Simulation summary

Within HISS, orthorhombic Ca3S5O (space group Imm2, orthorhombic) (remark: doubtful: the cell and its end members may not have kept one structure) is found to have an energy of mixing from CaO2 and CaS2 in the Immm structure of -8.601 meV/atom.